Within binary-encounter-Bethe (BEB) theory on Hartree-Fock orbitals with an ωB97M-V threshold, gaseous SiPh(OMe)2 (name: dimethoxo(phenyl)silicon) (remark: this method missed its lab check) is found to have a maximum total electron ionization cross section σ_max of 23.5 Å².